- AuIn4P2 (C2/m): HSE06 (remark: doubtful: it relaxed to a cell whose proportions differ from the given one's by over 8%) volume 25.3 Å³/atom
- zirconium gallium silicide (Zr₄GaSi) (I422), at 6 GPa: PBEsol volume 18.4 Å³/atom